[r²SCAN] GdAl, (110) thin film, about 8 Å thick, with In for the outermost Al: net moment = 3.94 μB/atom
[r2SCAN+D3(BJ)+SOC] monoclinic MgMoF6 (#12), free-standing 2D crystal, 1 layer: net moment = 0.25 μB/atom
[GGA-PBEsol] CrIr2, (001) thin film, about 8 Å thick ({0001} on the underlying hexagonal axes), with Au for the outermost Ir (remark: doubtful): net moment = 0.27 μB/atom
[HLE17] monoclinic MnPdTe4(010) surface (#12), 8.0 Å film: net moment = 0.57 μB/atom
[BEEF-vdW] hexagonal VFeSb(11-20) surface (#194), 8.7 Å film (remark: doubtful): net moment = 0.08 μB/atom
[HSE06] tetragonal Tl2MnSnTe4(100) surface (#121), 8.4 Å film (remark: not the ground state): net moment = 0.62 μB/atom
[r²SCAN] ScHfCuGa (F-43m), (110) surface, 9.2 Å film (remark: doubtful): net moment = 0.21 μB/atom
[DD-RSH-CAM] K2NaCuF6 (Fm-3m) (remark: not the ground state): net moment = 0.20 μB/atom